free-standing rock-salt (Fm-3m) AlN(110) slab with 3 cation layers, clean surface
functional: r2SCAN+rVV10
remark: not checked against measurements; unsure, as the film's gap is nearly or fully closed in r2SCAN+rVV10; it may have no barrier to the lower form; only metastable
E − E_min (E_min: lowest energy found for this film): 306 meV per cation

t-ZrO2 (110) slab in vacuum (P42/nmc, 6 cation layers), 1 oxygen per 26 Å² of each face exchanged for 2 fluorine apiece, indices for lattice parameters 3.6, 3.6 and 5.2 Å
functional: r2SCAN+rVV10
remark: not checked against measurements; it may have no barrier to the lower form; only metastable
E − E_min (E_min: lowest energy found for this film): 161 meV per cation

free-standing rock-salt (Fm-3m) GaN(110) slab with 5 cation layers, clean surface
functional: r2SCAN+rVV10
remark: not checked against measurements; unsure, as the film's gap is nearly or fully closed in r2SCAN+rVV10; it may have no barrier to the lower form; only metastable
E − E_min (E_min: lowest energy found for this film): 600 meV per cation